DFT results

Q: What does HSE06 hybrid DFT give for Bi2YInO6 (space group #7) (remark: doubtful: it includes the strain energy of another functional's geometry)?
A: The energy of mixing from BiInO3 and BiYO3 in the Pna21 structure is 5.421 meV/atom.